Simulation summary

Calculations on the etch step (*O)2SiF2 + F(g) → (*O)SiF3 + *O• (F• breaking the Si-O back bond, from the Si side; once the site has reacted with 1 HF) on amorphous SiO2 with 4.1 F per nm² (at a site where one Si atom starts bonded to F at 1.56, F at 1.57, O at 1.60, O at 1.60 Å, 1.45 nm² cell) with ωB97M-V//r²SCAN+rVV10 with a CCSD(T) cluster correction (remark: not checked against measurements; one patch of a glass that a learned potential made; one site of one small amorphous model; the surface is metastable, as it has a lower form) yield an adsorption energy of the unreacted molecule (negative = exothermic) of -0.10 eV and a product energy with respect to the separated reactants of -0.81 eV.
Calculations on the etch step (*Si)SiF3 + Br2(g) → *SiBr + SiBrF3(g) (Br2 breaking the last Si-Si back bond; once the site has reacted with 2 F2) on F-terminated Si(100)-(2×1) (one F per dimer atom) (lateral cell size: 1.18 nm²) with HSE06-D3(BJ)//r²SCAN+rVV10 (remark: not checked against measurements) yield an adsorption energy of the pre-reaction complex (negative if exothermic) of -0.27 eV.